Calculated properties

Task: estimate the r²SCAN result for a substitutional zirconium impurity at the scandium site (site 3 of 3) in Sc$_3$In$_2$GaN$_6$ (scandium indium gallium nitride) (Pm, no. 6) (1-in-12 replacement).
Answer: lattice constant a 4.566 Å, lattice constant b 4.540 Å, lattice constant c 7.103 Å, mean distance from the doped site to its 6 nearest neighbours 2.242 Å and change in volume per atom 0.530 %